RPBE//rev-vdW-DF2 gives the reaction CH₃CCCCH₂* + O* → CH₃CCCCH* + OH* on the Mo(110) surface (remark: not checked against measurements) a reaction energy E_rxn, non-interacting separate adsorbates of 0.55 eV.
RPBE//rev-vdW-DF2 predicts that the reaction cyclo[CH2CHCHCHCHCH]* → C6H6* + H* on Ru(10-15) (remark: not checked against measurements) has a reaction energy E_rxn, non-interacting separate adsorbates of -0.33 eV.